DFT results

Within vdW-DF2, tetragonal Sc4CoCu3 (#123) is found to have an average volume per atom of 17.7 Å3/atom. orthorhombic BNH5I (#36) was studied in HSE06+D3, where its calculated band gap E_g equals 5.46 eV. ScTi2AlO6 (R3) (on the lattice of ScTi2VO6) was studied in r²SCAN, where its average DOS within approximately ±0.2 eV of the Fermi level equals 0.449 states/eV per atom, its near-E_F spin polarization equals 100 % and its largest single-site spin moment (m_max) equals 0.888 μ_B. Within PBEsol, CuAl2-type dichromium boride (pressurized to 4.5 GPa) is found to have an average DOS within approximately ±0.2 eV of the Fermi level of 0.847 states/eV per atom. Within r²SCAN, orthorhombic ordered Sr0.25Ca0.75S (#65) is found to have a hole eff. mass (directional harmonic avg.) of 0.533 m₀. tetragonal Sr3Pb2O7 (#139) was studied in HSE06, where its average volume per atom equals 15.6 Å3/atom. Within PBEsol, orthorhombic Ru3In2B2 (#65) is found to have a formation energy per atom of -0.06 eV per atom. Within rVV10, orthorhombic CdSnO2 (#25) (pressurized to 4 GPa) is found to have a calculated lowest direct bandgap of 0.544 eV.